First-principles data

Task: estimate the DD-RSH-CAM result for a substitutional vanadium atom in cubic diamond (carbon) (remark: less sure for a partly filled d or f shell; this method missed its lab check).
Answer: (+1/0) level relative to the valence band maximum 1.37 eV, (+1/0) level's depth below the conduction band minimum 4.19 eV, (0/−1) level relative to the valence band maximum 3.05 eV and (0/−1) level's depth below the conduction band minimum 2.51 eV

Task: estimate the DD-r2SCAN result for Pd_Al in α-alumina (total spin moment of 1 μB in the -2 charge state and 0 μB in the -3 charge state).
Answer: (−2/−3) level relative to the valence band maximum 7.98 eV and (−2/−3) level's depth below the conduction band minimum 2.17 eV

Q: What does HSE06 give for P on O's site in WO3 (P21/c) (on the 4e site with 2 W neighbours at a mean 1.97 Å) (remark: a lower state may be missing; not converged with the cell's size; the host's gap is unsure; not checked against measurements)?
A: The (+3/+2) level relative to the valence band maximum is 2.92 eV and the (+3/+2) level's depth below the conduction band minimum is 0.19 eV.

Q: What does G0W0 from r2SCAN + r2SCAN relaxation energies give for C on Be's site in wurtzite BeO (P63mc) (remark: an unsure finite-size correction; the host's gap may be too narrow; not converged with the cell's size; not checked against measurements)?
A: The (−2/−3) level relative to the valence band maximum is 8.11 eV and the (−3/−4) level relative to the valence band maximum is 8.79 eV.

Task: estimate the HSE06 result for one N atom replacing one O atom in amorphous In-Ga oxide (In:Ga atomic ratio 1:2) (O site, original bond lengths Ga–O 1.85 Å, In–O 2.12 Å, In–O 2.19 Å, Ga–O 2.21 Å) (remark: a learned potential made the glass; not checked against measurements, and a related check on crystals missed; one site in one model).
Answer: (+1/−1) level relative to the valence band maximum 1.46 eV

Task: estimate the r2SCAN with HSE06 band edges result for interstitial Ta in ZrO2 (P42/nmc) (remark: a lower state may be missing; spin-orbit coupling matters here, and is left out; less sure for a partly filled d or f shell; the host's gap may be too narrow).
Answer: (+3/+1) level relative to the valence band maximum 3.61 eV and (+3/+1) level's depth below the conduction band minimum 2.10 eV

Q: What does DD-r2SCAN give for Be on Al's site next to a vacancy of Al in wurtzite AlN (P63mc) (net spin 1 μB at charge -1 and 0 μB at charge -2) (remark: the spin is unsure; may be a broken-symmetry spin state; the pair isn't bound at some charges)?
A: The (−1/−2) level relative to the valence band maximum is 2.81 eV and the (−1/−2) level's depth below the conduction band minimum is 3.84 eV.

Q: What does HSE06 give for Ag_Cd in zinc blende cadmium sulfide (remark: less sure for a partly filled d or f shell; a lower state may be missing)?
A: The (0/−1) level relative to the valence band maximum is 0.56 eV and the (0/−1) level's depth below the conduction band minimum is 1.55 eV.
Measurements on CdS (P63mc) find a defect level above the valence band of 260 meV (for Ag, acceptor).